DFT results

Q: What does HSE06 give for the Mn_Ga–V_Ga complex in GaN (charge -2, spin 3/2, about Cs symmetry, nucleus: Ga with 4 N at 1.94 to 1.96 Å, 3.18 Å from the atom with the most spin) (remark: may be spin-contaminated; the isotropic part lacks core polarization)?
A: The ⁶⁹Ga isotropic hyperfine coupling is 15.3 MHz and the anisotropic part (A∥ − a_iso)/2 of the ⁶⁹Ga hyperfine interaction is 0.61 MHz.